r²SCAN with HSE06 band edges predicts that Fe on Zr's site in HfZrO4 (P-1) (an ordered alloy) (remark: this method missed its lab check on levels) has a ZPL (h⁺ capture at q = -2) of 3.71 eV, a reorganization energy for hole capture by the q = -2 defect of 0.76 eV, a mean phonon energy E_ph for capture of a hole by the -2 charge state of 68 meV, a lower limit of the Huang-Rhys parameter for hole capture at q = -2 of 11.1, a classical hole capture barrier (q = -2) of 2.86 eV and a PL band width W(300 K) for hole capture by the -2 state of 0.58 eV. DFT-HSE06 predicts that a cobalt interstitial in zinc-blende InAs (remark: a lower state may be missing; a charge may not be stable; this method missed its lab check on levels) has a zero-phonon transition energy for electron capture by the q = +2 defect of 0.25 eV. DD-RSH-CAM gives substitutional carbon on the sulfur site in ordered GeSe0.25S0.75 (P-1) (alloy with ordered site occupancy, 2i crystallographic site with 3 adjacent germanium atoms, 2.43 Å away on average) (remark: a charge may not be stable) a zero-phonon transition energy for electron capture by the q = -1 defect of 1.09 eV, a lattice reorganization energy λ (e⁻ capture, initial q = -1) of 0.25 eV, an avg. phonon energy (e⁻ capture at q = -1) of 31 meV, a HR factor S, lower limit (e⁻ capture, charge state -1) of 8.2, a classical barrier height E_b for radiationless electron capture at defect charge -1 of 0.69 eV and an emission maximum assuming radiative electron capture by a center of charge -1 of 0.83 eV. DD-RSH-CAM predicts that interstitial K in alpha-quartz GeO2 (P3121) (remark: a lower state may be missing; this method missed its lab check on levels) has a ZPL (h⁺ capture at q = 0) of 8.15 eV, a reorganization energy for hole capture by the q = 0 defect of 2.15 eV, a mean phonon energy E_ph for capture of a hole by the 0 charge state of 65 meV, a lower limit of the Huang-Rhys parameter for hole capture at q = 0 of 33.0, a classical hole capture barrier (q = 0) of 4.19 eV and a luminescence band maximum for radiative capture of a hole by the defect with charge 0 of 6.00 eV. DD-RSH-CAM gives substitutional yttrium on the silicon site in Si2CN4 (Aea2) (remark: this method missed its lab check on levels) a zero-phonon transition energy for electron capture by the q = 0 defect of 5.74 eV, a lattice reorganization energy λ (e⁻ capture, initial q = 0) of 1.33 eV, an avg. phonon energy (e⁻ capture at q = 0) of 90 meV, a classical barrier height E_b for radiationless electron capture at defect charge 0 of 3.66 eV, an emission maximum assuming radiative electron capture by a center of charge 0 of 4.41 eV and an emission FWHM at 300 K for electron capture in charge state 0 of 0.84 eV. DFT-HSE06 gives substitutional niobium on the zinc site in sphalerite (ZnS) a zero-phonon transition energy for electron capture by the q = +2 defect of 2.64 eV, a lattice reorganization energy λ (e⁻ capture, initial q = +2) of 0.37 eV, an avg. phonon energy (e⁻ capture at q = +2) of 37 meV, a HR factor S, lower limit (e⁻ capture, charge state +2) of 10.1, a classical barrier height E_b for radiationless electron capture at defect charge +2 of 3.49 eV and an emission maximum assuming radiative electron capture by a center of charge +2 of 2.27 eV. DFT-HSE06 gives substitutional palladium on the aluminum site in ordered Ga0.75Al0.25P (P-43m) (ordered alloy) a zero-phonon transition energy for electron capture by the q = 0 defect of 1.43 eV, a lattice reorganization energy λ (e⁻ capture, initial q = 0) of 0.21 eV, an avg. phonon energy (e⁻ capture at q = 0) of 29 meV, a HR factor S, lower limit (e⁻ capture, charge state 0) of 7.3, a classical barrier height E_b for radiationless electron capture at defect charge 0 of 1.77 eV and an emission maximum assuming radiative electron capture by a center of charge 0 of 1.22 eV. r²SCAN+rVV10 with HSE06 band edges gives Pd on Cd's site in wurtzite CdSe (P63mc) a zero-phonon transition energy for electron capture by the q = +1 defect of 1.13 eV, a lattice reorganization energy λ (e⁻ capture, initial q = +1) of 0.24 eV, an avg. phonon energy (e⁻ capture at q = +1) of 18 meV, a HR factor S, lower limit (e⁻ capture, charge state +1) of 13.4, a classical barrier height E_b for radiationless electron capture at defect charge +1 of 0.83 eV and an emission FWHM at 300 K for electron capture in charge state +1 of 0.27 eV. r²SCAN+rVV10 with HSE06 band edges predicts that substitutional rhenium on the germanium site in cristobalite-like GeSe2 (I-42d) has a zero-phonon transition energy for electron capture by the q = +1 defect of 1.50 eV, a lattice reorganization energy λ (e⁻ capture, initial q = +1) of 0.19 eV, an avg. phonon energy (e⁻ capture at q = +1) of 23 meV, a HR factor S, lower limit (e⁻ capture, charge state +1) of 8.3, a classical barrier height E_b for radiationless electron capture at defect charge +1 of 2.27 eV and an emission FWHM at 300 K for electron capture in charge state +1 of 0.24 eV. DFT-HSE06 predicts that interstitial C in luzonite Ga3AlAs4 (P-43m) (an ordered alloy) (remark: a lower state may be missing; this method missed its lab check on levels) has a ZPL (h⁺ capture at q = -1) of 1.04 eV, a reorganization energy for hole capture by the q = -1 defect of 0.36 eV, a mean phonon energy E_ph for capture of a hole by the -1 charge state of 38 meV, a lower limit of the Huang-Rhys parameter for hole capture at q = -1 of 9.6, a classical hole capture barrier (q = -1) of 0.31 eV and a luminescence band maximum for radiative capture of a hole by the defect with charge -1 of 0.67 eV. DD-RSH-CAM gives substitutional ruthenium on the magnesium site in ordered Mg0.75Cd0.25Te (P-43m) (ordered alloy) a ZPL (h⁺ capture at q = -1) of 2.09 eV, a reorganization energy for hole capture by the q = -1 defect of 0.17 eV, a luminescence band maximum for radiative capture of a hole by the defect with charge -1 of 1.92 eV and a PL band width W(300 K) for hole capture by the -1 state of 0.22 eV. r²SCAN with HSE06 band edges predicts that a copper interstitial in orthorhombic PbZrO3 (remark: a lower state may be missing; the carriers may be the host's own) has a zero-phonon transition energy for electron capture by the q = +2 defect of 2.46 eV, a lattice reorganization energy λ (e⁻ capture, initial q = +2) of 1.42 eV, an avg. phonon energy (e⁻ capture at q = +2) of 46 meV, a HR factor S, lower limit (e⁻ capture, charge state +2) of 30.6, a classical barrier height E_b for radiationless electron capture at defect charge +2 of 0.19 eV and an emission FWHM at 300 K for electron capture in charge state +2 of 0.71 eV. r²SCAN with HSE06 band edges + a polaron self-interaction correction gives substitutional boron on the scandium site in ordered Sc0.125Al0.875N (Cm) (ordered alloy) a zero-phonon transition energy for electron capture by the q = +1 defect of 4.27 eV, a lattice reorganization energy λ (e⁻ capture, initial q = +1) of 1.25 eV, an avg. phonon energy (e⁻ capture at q = +1) of 58 meV, a HR factor S, lower limit (e⁻ capture, charge state +1) of 21.5, a classical barrier height E_b for radiationless electron capture at defect charge +1 of 1.82 eV and an emission FWHM at 300 K for electron capture in charge state +1 of 0.71 eV. DFT-HSE06 gives substitutional germanium on the magnesium site in ordered Mg0.5Zn0.5Se (P-4m2) (ordered alloy) (remark: a charge may not be stable) a zero-phonon transition energy for electron capture by the q = +2 defect of 1.53 eV, a lattice reorganization energy λ (e⁻ capture, initial q = +2) of 0.68 eV, an avg. phonon energy (e⁻ capture at q = +2) of 25 meV, a HR factor S, lower limit (e⁻ capture, charge state +2) of 26.9, a classical barrier height E_b for radiationless electron capture at defect charge +2 of 0.27 eV and an emission maximum assuming radiative electron capture by a center of charge +2 of 0.86 eV. r²SCAN with HSE06 band edges + a polaron self-interaction correction predicts that Sc on Mg's site in MgZn3Se4 (P-43m) (an ordered alloy) (remark: this method missed its lab check on levels) has a ZPL (h⁺ capture at q = 0) of 2.42 eV, a reorganization energy for hole capture by the q = 0 defect of 0.28 eV, a mean phonon energy E_ph for capture of a hole by the 0 charge state of 24 meV, a lower limit of the Huang-Rhys parameter for hole capture at q = 0 of 11.5, a classical hole capture barrier (q = 0) of 4.09 eV and a PL band width W(300 K) for hole capture by the 0 state of 0.29 eV. r²SCAN with HSE06 band edges gives substitutional vanadium on the hafnium site in hafnon (HfSiO4) (remark: this method missed its lab check on levels) a zero-phonon transition energy for electron capture by the q = 0 defect of 4.33 eV, a lattice reorganization energy λ (e⁻ capture, initial q = 0) of 1.23 eV, an avg. phonon energy (e⁻ capture at q = 0) of 67 meV, a HR factor S, lower limit (e⁻ capture, charge state 0) of 18.3, a classical barrier height E_b for radiationless electron capture at defect charge 0 of 1.94 eV and an emission FWHM at 300 K for electron capture in charge state 0 of 0.73 eV.